Calculated properties

transition-state theory on optB88-vdW//r²SCAN+rVV10 run on amorphous SiO2 with 4.1 OH per nm², reaction [C4H9O3P]H* + MoCl5 → [C4H9O3P]MoCl4* + HCl at a full inhibitor layer of butylphosphonic acid (bound by BuPO3H2 + OH* → PC4H10O3* + H2O; 3.4 per nm²), 1.45 nm² cell, gas at 10 Pa (remark: not checked against measurements; a chelated product may be lower; one patch of a glass that a learned potential made; the slab has a lower form; with estimated vibrations) finished: E_a for desorption of the gaseous product (Arrhenius, 400 °C) = 0.78 eV, log10 of the desorption rate constant of the gaseous product in s⁻¹ at 400 °C = 10.4